DFT results

| Compound | System | Functional | Remark | Calculated electronic gap of the cell at k = 0 before the gas molecule enters [eV] | Calculated HOMO–LUMO gap of the reactant-complex cell at Γ [eV] |
|---|---|---|---|---|---|
| amorphous Ta3N5 | reaction Ta-N + NH3 → Ta-NH2 + H-N of one molecule with one Ta-N bond, at one 2.06 Å bond picked as typical, with the attacked Ta bonded to 5 N, and the leaving N to 4 Ta at angles of 100°, 112° and 134° to the bond | r2SCAN+rVV10 | a learned potential made the glass | 1.72 | 1.67 |